Calculated properties

crystal & symmetry & case & method & remark & result \\
\hline
(100)-oriented Zn$_6$TeS$_2$Se$_3$ surface & C2 & 17.9 Å film & RPBE & doubtful: it includes the strain energy of another functional's geometry & surface energy per unit area 0.33 J m⁻² \\
InCu$_3$O$_2$ & R$\bar{3}$m & - & RPBE & doubtful: it includes the strain energy of another functional's geometry & ΔH$_f$ -0.40 eV/atom \\